Within r²SCAN+U+rVV10, Fe6CO2F18 [P-3m1, no. 164] is found to have an enthalpy of formation of -2.48 eV per atom.
Mo16S31 [R3m, no. 160] (gap: HSE06, wavelength: 589, thickness: 500) was studied in r²SCAN+rVV10, where its theoretical Kane energy at the minimum direct band gap equals 0.19 eV.
Tl4TiSnO6 [P-1, no. 2] was studied in r²SCAN+U, where its density equals 8.76 g/cm3 and its energy relative to competing phases equals 29 meV per atom.
Within r²SCANh, TlPaO3 [Pm-3m] is found to have a theoretical minimum direct energy gap of 4.22 eV, a theoretical energy gap including spin-orbit interaction of 3.63 eV, a density of 9.63 g/cm3 and an energy relative to competing phases of -41 meV per atom.
Sr2Ni5Ge3 [R-3m, no. 166] was studied in DFT (r2SCAN), where its incompressibility equals 90 GPa.
Within r²SCAN+rVV10, Li2TaNbO4 [Pmma, no. 51] is found to have a G-modulus of 95 GPa and a Young's modulus of 240 GPa.
Ta5Nb3O12 [R3] (temperature: 300, grain: 50) was studied in DFT (r2SCAN), where its r2SCAN-BTE phonon thermal conductivity at 300 K, maximised over all directions equals 14.36 W/(m·K), its mean κ_lat at 300 K with no phonon–isotope scattering (r2SCAN phonon BTE) equals 12.96 W/(m·K), its 4ph scattering rate Γ_4ph normalised by the total rate for heat-carrying modes at 300 K (BTE with r2SCAN force constants) equals 1.6 %, its Λ at κ_cum/κL = 0.5 (r2SCAN phonon BTE, 300 K) equals 147.6 nm, its a-axis lattice thermal conductivity at 300 K (r2SCAN, phonon BTE) equals 12.25 W/(m·K) and its component of the lattice thermal conductivity tensor along b at 300 K (DFT-r2SCAN, BTE) equals 12.25 W/(m·K).
K2B2S5 [Pbcn] was studied in hybrid DFT (HSE06), where its volume per atom equals 33.3 A^3/atom.